First-principles data

## TaVP2O10 (P4mm, No. 99)
r2SCAN results
remark: doubtful: the cell and its end members may not have kept one structure
energy of mixing from TaPO5 and VPO5 in the P4/nmm structure: 18.04 meV/atom